DFT results

- CaZnGa3, (100) film, about 8 Å thick: DFT-HSE06 work function 4.03 eV
- La2Pt3AuAl4 (P-4m2): DFT-r2SCAN lattice constant a 4.421 Å, lattice constant c 10.17 Å
- CdGa$_{2}$GeO$_{6}$ (C2/c): DFT (LDA) (remark: doubtful: it includes the strain energy of another functional's geometry) formation energy -1.83 eV per atom
- CdAt$_{2}$ (Fdd2): optPBE-vdW mean electron effective mass 0.17 electron masses
- HfPt9Sn2 (P4/mmm): DFT-r2SCAN density of states within about 0.4 eV of the Fermi level 0.295 states/eV per atom
- Ta$_{8}$Au (C2/m): DFT-r2SCAN lattice constant a 10.26 Å, lattice constant b 9.660 Å, lattice constant c 3.450 Å, density 16.96 g/cm³, mean distance to the nearest neighbour 2.838 Å, mean distance from Au to its 14 nearest neighbours 3.055 Å
- Rh$_{3}$Cu$_{4}$ (110) (I4/mmm), 7.5 Å thick film: DFT-r2SCAN work function 4.90 eV
- In$_{2}$GaP$_{2}$As (P-3m1): mBEEF density of states within about 0.4 eV of the Fermi level 0.421 states/eV per atom